First-principles data

Ga4AlP3Sb2 in Cm, (010) surface, 8.1 Å film | LDA | computed E_g^dir 1.123 eV